* La<sub>5</sub>Cu<sub>4</sub>Zn(1 1 0) [P4/mmm], 7.6 Å film: MACE-MPA-0 (machine-learned potential) surface energy 0.72 J/m²
* AuAl(1 0 0) [Pnma], 6.2 Å film: GGA-PBEsol surface energy 1.26 J/m²
* ZrAg<sub>4</sub>(1 1 0) [I4/m], 9.2 Å film: r2SCAN meta-GGA surface energy 1.30 J/m²
* Sc2GaSn3 [I41/amd], (001) surface, 22.6 Å film: HISS (remark: doubtful: it includes the strain energy of another functional's geometry) surface energy 0.96 J/m²
* LiCdBO<sub>3</sub>(1 1 0) [P-1], 13.1 Å film: GGA-PBEsol surface energy 0.96 J/m²
* Hf<sub>5</sub>Mn<sub>4</sub>Ru(1 1 0) [P4/mmm], 4.4 Å film: r2SCAN meta-GGA surface energy 1.73 J/m²
* NiAgZn<sub>4</sub>(1 0 0) [C2/m], 12.9 Å film: HSE06 hybrid DFT (remark: doubtful: it includes the strain energy of another functional's geometry) surface energy 0.90 J/m²
* Mg<sub>2</sub>B(11-20) [P-3m1], 6.3 Å film: PET-MAD-S 1.6 (machine-learned potential) surface energy 1.20 J/m²
* GdBi(0 0 1) [Fm-3m], 12.6 Å film: GGA-PBEsol surface energy 0.58 J/m²
* Ba<sub>2</sub>Bi(1 0 0) [I4/mmm], 7.8 Å film: WC (remark: doubtful: it includes the strain energy of another functional's geometry) surface energy 0.63 J/m²
* Ti<sub>2</sub>Ni<sub>2</sub>Al(1 0 0) [P4/mbm], 10.1 Å film: SevenNet-l3i5 (machine-learned potential) surface energy 1.83 J/m²
* Zn<sub>6</sub>S<sub>5</sub>Se(10-10) [P31m], 5.7 Å film: GGA-PBEsol surface energy 0.50 J/m²
* TiIr<sub>2</sub>In(1 1 0) [P4/mmm], 8.4 Å film: mBEEF (remark: doubtful: it includes the strain energy of another functional's geometry) surface energy 1.94 J/m²
* PtSnTe [Pca21], (100) surface, 13.0 Å film: GGA-PBEsol surface energy 0.93 J/m²
* Si<sub>4</sub>CGe<sub>3</sub>(11-20) [P3m1], 3.7 Å film: r2SCAN meta-GGA surface energy 0.61 J/m²
* Mg<sub>5</sub>Y(10-10) [R32], 9.6 Å film: HSE06 hybrid DFT (remark: doubtful: it includes the strain energy of another functional's geometry) surface energy 0.82 J/m²